- Ag2HgO2 (space group P4_32_12, tetragonal): HSE06 hybrid DFT computed least direct gap 1.39 eV